DFT-PBEsol run on α-cristobalite SiO2(101) with a single-silanol density of 4.9 nm⁻², band of the Si-O stretch of OH bonded to Si (mixed with the motion of the slab's own bonds; the higher in wavenumber of 2 such; 2 modes per cell) at the reacting site after the step O-H* + SiMe3(NC4H8) → O-SiMe2(NC4H8)* + CH4, supercell cross-section 1.6 nm² (remark: not checked against measurements; the product may have lower forms) finished: infrared intensity (per cell, field normal to the surface) = 53 km/mol